Simulation summary

At the HSE06 level, TlGaF4 (thallium gallium fluoride) in #123 (in the CsGaF4 lattice) shows an average Tl-site bond length (8 nearest neighbors) of 3.108 Å.